Calculated properties

crystal; space group; theory; result
cubic Y3UN4; #221; r2SCAN meta-GGA; net moment 0.0 μB/atom
rhombohedral MoCrB4; #166; r2SCAN meta-GGA; volume 8 Å³/atom
GdScBe2Si2; P-3m1; r2SCAN meta-GGA; volume 16 Å³/atom
cubic TiRhAs; #216; mBJ; calculated excess of the least direct gap over the band gap in mBJ 0.90 eV
Na2Mo5O16; Fmm2; r2SCAN meta-GGA; net moment 0.0 μB/atom
rhombohedral Cs2AgCrCl6; #166; r²SCAN+U; calculated band gap 1.9 eV
monoclinic K2U2O7; #11; r²SCAN+rVV10; calculated least direct gap 2.01 eV
cubic MnNiCuSb; #216; r2SCAN meta-GGA; "density 8.59 g/cm³; energy above competing phases 244 meV/atom; cohesive energy 3.62 eV/atom; states at Fermi level 0.28 per eV per atom"